Calculated properties

gaseous GeCl3(NSi2H6), NSi2H6: disilylamido / PBE0-D3(BJ) / Ge-Cl bond distance, center to ligand 2.125 Å / Ge-N bond distance, center to ligand 1.796 Å / IAO atomic charge at the Ge centre 1.12 e / atoms-in-molecules (AIM) charge of the central Ge atom 2.05 e